bare Si(100) in the p(2×2) buckled-dimer reconstruction, Si atom (in Cl3Si; bonded to 3 Cl, and to Si of the surface) of the adsorbed product of the step SiCl3* → SiCl2* + Cl* (earlier: Si2Cl6 dissociates at its bond to SiCl3; SiCl3 = trichlorosilyl), θ = 0.85 nm⁻²; HSE06 ΔSCF on r2SCAN+rVV10 geometries (remark: its lab check passed, but had no case like this; the product may have lower forms); Si 2p3/2 core ionization energy (relative to the vacuum level of the surface with no adsorbate, calibrated using one experimental peak): 107.44 eV; ΔEB(Si 2p3/2) relative to the substrate line: 3.15 eV
SiO2 (amorphous, dried, strained and exposed Si, free OH: 1.4/nm²), surface Si atom (bonded to 4 O, and to Co of the adsorbate; 1.5 Å below the adsorbate-free surface's top heavy atom) beside intact adsorbed CoCp(CO)2, θ = 0.69 nm⁻²; PBEsol ΔSCF on r2SCAN+rVV10 geometries (remark: its lab check passed, but had no case like this; one small patch, and a learned potential made the glass; the surface is metastable, as it has a lower form; at best metastable, as a reacted form is lower); Si 2p3/2 core ionization energy (relative to the vacuum level of the surface with no adsorbate, calibrated using one experimental peak): 108.71 eV; ΔEB(Si 2p3/2) relative to the substrate line: 0.14 eV